Simulation summary

Calculations on the Ne + K system (two neutral atoms in free space) (most stable electronic state found within the spin-unrestricted approach) with scalar-relativistic r2SCAN (remark: spin-contaminated, so the true ground state's may differ) yield an excess of α over β electrons at an interatomic distance of 0.5 Å of 1.
Calculations on the Ti + Au system (two neutral atoms in free space) (most stable electronic state found within the spin-unrestricted approach) with scalar-relativistic r2SCAN yield an excess of α over β electrons at an interatomic distance of 0.7 Å of 3, an excess of α over β electrons at an interatomic distance of 0.8 Å of 3, an excess of α over β electrons at an interatomic distance of 0.9 Å of 3, an excess of α over β electrons at an interatomic distance of 1 Å of 3, an excess of α over β electrons at an interatomic distance of 1.1 Å of 3 and an excess of α over β electrons at an interatomic distance of 1.2 Å of 3.